DFT results

Au₂PdMg₄ (space group R3̄m), (0001)-oriented surface, 21.9 Å film
functional: r2SCAN+SOC
surface energy: 0.88 J/m2

HfScP₂ (space group I4₁/amd), (110)-oriented surface, 3.7 Å film
functional: HISS
remark: doubtful: it includes the strain energy of another functional's geometry
surface energy: 1.56 J/m2

Zn₂CdS₂Se (space group P6₃mc), (101̄0)-oriented surface, 10.3 Å film
functional: Stillinger-Weber (force field)
surface energy: 0.85 J/m2

YGe₂NbO₆ (space group Amm2), (010)-oriented surface, 9.3 Å film
functional: PBEsol
surface energy: 0.60 J/m2

SrMg4 (space group I4/m), (110) surface, 20.3 Å film
functional: MACE-MPA-0 (machine-learned potential)
surface energy: 0.59 J/m2

Zn₅FeSc₆ (space group Immm), (001)-oriented surface, 20.6 Å film
functional: vdW-DF3-opt2
remark: doubtful: it includes the strain energy of another functional's geometry
surface energy: 1.45 J/m2

Al₂Sr (space group P6/mmm), (112̄0)-oriented surface, 6.9 Å film
functional: LDA
remark: doubtful: it includes the strain energy of another functional's geometry
surface energy: 1.10 J/m2

AlRuZr₄C₂ (space group P6̄m2), (112̄0)-oriented surface, 4.9 Å film
functional: PBEsol
surface energy: 2.27 J/m2

Rh3Al4 (space group R-3m), (0001) surface, 13.4 Å film
functional: MACE-MPA-0 (machine-learned potential)
surface energy: 1.40 J/m2

In₂PAs (space group Pmn2₁), (100)-oriented surface, 8.5 Å film
functional: HISS
remark: doubtful: it includes the strain energy of another functional's geometry
surface energy: 0.67 J/m2

BiMnO₄ (space group Cmmm), (010)-oriented surface, 13.5 Å film
functional: PBEsol
surface energy: 0.59 J/m2

AlGeO3 (space group P-31m), (11-20) surface, 7.3 Å film
functional: PET-OMat-S+D3(BJ) (machine-learned potential)
surface energy: 1.59 J/m2

GaZnAg₂Ca₄ (space group R3̄m), (112̄0)-oriented surface, 10.3 Å film
functional: MACE-MPA-0 (machine-learned potential)
surface energy: 0.56 J/m2

TiCoSi (space group P21/m), (010) surface, 7.3 Å film
functional: PBEsol
surface energy: 2.85 J/m2

Al₄CuMo (space group P4/mmm), (101)-oriented surface, 10.1 Å film
functional: HISS
remark: doubtful: it includes the strain energy of another functional's geometry
surface energy: 1.43 J/m2

potassium bismuth sulfide (space group P3̄m1), (112̄0)-oriented surface, 8.1 Å film
functional: LAK
remark: doubtful: it includes the strain energy of another functional's geometry
surface energy: 0.34 J/m2

PdPtFe₂ (space group P4/mmm), (110)-oriented surface, 3.8 Å film
functional: PBEsol+SOC
surface energy: 2.29 J/m2

NiIr₂La₂ (space group Immm), (100)-oriented surface, 4.3 Å film
functional: PBEsol
surface energy: 1.33 J/m2

Al₂SrGe₂O₈ (space group P3̄), (101̄1)-oriented surface, 11.9 Å film
functional: PBEsol
surface energy: 1.08 J/m2

InZnScMg (space group F4̄3m), (110)-oriented surface, 16.8 Å film
functional: PBEsol
surface energy: 0.97 J/m2

SnMgP (space group R3̄m), (101̄1)-oriented surface, 7.6 Å film
functional: r²SCAN
surface energy: 0.67 J/m2

Al₂GaAs₃ (space group Cmc2₁), (110)-oriented surface, 12.0 Å film
functional: PBEsol+D3(BJ)
remark: doubtful: it includes the strain energy of another functional's geometry
surface energy: 0.96 J/m2

GaZr₄Si (space group P4/mcc), (101)-oriented surface, 4.1 Å film
functional: HSE06
remark: doubtful: it includes the strain energy of another functional's geometry
surface energy: 2.00 J/m2

Mg4La2PtCu (space group Amm2), (010) surface, 6.5 Å film
functional: mBEEF
remark: doubtful: it includes the strain energy of another functional's geometry
surface energy: 0.94 J/m2